First-principles data

| Formula | Symmetry | System | Functional | Remark | Vertical emission energy if radiative (hole capture at charge +1) [eV] | Vertical photoionization energy (hole release from charge +2) [eV] |
|---|---|---|---|---|---|---|
| monoclinic HfO2 | P21/c | Sn on Hf's site next to a vacancy of O, on the O site with 3 Hf neighbours at a mean 2.08 Å, net spin 0 μB at charge +2 and 1 μB at charge +1, in a metastable form at charge +2 | HISS | one charge is never the lowest (negative U); the host also self-traps holes; such values missed their lab check | 2.24 | 5.44 |